Computed values

[r2SCAN meta-GGA] SnPdLaGe (010) [#63], terminated by Sn over La: outer atoms move out from slab middle (Sn) = -0.02 Å